Simulation summary

1. a-GaZnO (Ga:Zn = 5:1), O atom (bonded to 3 Ga; 2.94 Å from the defect) at interstitial H (charge -1; as H on metal; nearest metals Ga at 1.6 Å, Ga at 2.1 Å, Ga at 3.0 Å, Ga at 3.1 Å and Zn at 3.3 Å): DFT (r2SCAN) (remark: such values missed their lab check; a learned potential made the glass; usually not the lowest form at this charge; includes a lasting rearrangement of the glass) quadrupole coupling C_Q of ¹⁷O 5.68 MHz, field-gradient asymmetry η 0.21